Computed values

face-centered cubic Pt
functional: r²SCAN
K0: 273 GPa
lab value: bulk modulus 276 GPa (fcc)

Cd3SeTe2 in I-4m2, No. 119, uniaxial [100] strain of -1.2%
functional: GGA-PBE
electron effective mass: 0.05 m₀